Computed values

hexagonal iron monogermanide
functional: PET-OMat-S (machine-learned potential)
E_f: -0.14 eV/atom

wolframite-type scandium orthoniobate
functional: DFT (LDA)
remark: doubtful
hole conductivity effective mass (directional harmonic mean): 2.616 m₀

Fe7Hf2 (C2/m, #12)
functional: PBEsol+DMFT
maximum long-time d-shell magnetic moment in the paramagnetic phase: 1.280 μB
maximum short-time (τ = 0) d-shell moment: 2.142 μB
quasiparticle mass enhancement: 2.554

P2ScZr3 (I4mm, #107)
functional: PET-OMAD-S (machine-learned potential)
Voigt–Reuss–Hill shear modulus: 63.83 GPa
polycrystalline Young's modulus (Hill): 163.6 GPa
elastic modulus C11: 174.0 GPa
elastic modulus C12: 119.3 GPa
elastic modulus C13: 69.15 GPa
elastic modulus C33: 262.2 GPa

silver tetrafluoroaurate (Pmmm, #47), (1+1) SL
functional: HSE06+D3(BJ)
N(E) within ~0.4 eV of EF: 0.191 states/eV per atom

K2FeRuO6 (R-3m), 2 + 2 superlattice
functional: OFR2
N(E) within ~0.4 eV of EF: 0.452 states/eV per atom
spin polarization near EF: -5.74 %
max. atomic spin moment ms: 3.050 μB

Hf2Zr2C2SeS (P-6m2), 1 + 1 superlattice
functional: DFT-r2SCAN
E_f: -1.47 eV/atom

Ca2Mg4S3Se3 (P2/m, #10), (1+1) SL
functional: PET-OMat-S+D3(BJ) (machine-learned potential)
Voigt–Reuss–Hill shear modulus: 45.98 GPa
polycrystalline Young's modulus (Hill): 112.0 GPa
VRH Poisson's ratio: 0.218
longitudinal sound velocity vl (polycrystalline): 6.045 km s⁻¹
speed of sound (shear waves, polycrystal): 3.630 km s⁻¹
Debye temperature ΘD from the average sound velocity: 438.6 K

Au2MgTa (P4/mmm, #123)
functional: DFT-PBEsol
B0: 139 GPa

GeO2V (R-3m, #166)
functional: BEEF-vdW
N(E) within ~0.4 eV of EF: 0.655 states/eV per atom
spin polarization near EF: 81.61 %
max. atomic spin moment ms: 1.668 μB

HfZrNi2Si2Ge2 (Pm), 2 + 2 superlattice
functional: DFT-HSE06
volume per atom: 15.4 A^3/atom

AgAuF2O4Sr4 (C2/m, #12)
functional: DFT-PBEsol
average electronic part of the relative permittivity: 3.720
n_avg (long-wavelength limit, mean over directions): 1.929